DFT results

We ran PBE on monoclinic ordered Al₀.₇₅In₀.₂₅N (C2/m) and found that its orientationally averaged electronic relative permittivity εr,∞ is 6.185 and its n_avg (long-wavelength limit, mean over directions) is 2.487. When a neutral Na antisite on the Hg site (Na(Hg)) in tetragonal Na₂HgO₂ (I4/mmm) (25-site supercell, all Δμ = 0 relative to the elemental phases) is calculated with PBE, the defect formation enthalpy ΔHf is 0.89 eV. We ran PET-MAD-S 1.6 (machine-learned potential) on a neutral vacant Si site (Va(Si)) (site 1 of 2) in trigonal Pd₂Si (P31m) (in the silicon-rich limit, using a cell of 27 atoms) and found that its defect formation enthalpy ΔHf is 1.92 eV. When the (112̄0) surface plane of rhombohedral ordered Ga₀.₅Al₀.₅P (R3m) (5.8 Å slab) is calculated with PBEsol, the E_vac − E_CBM is 5.18 eV.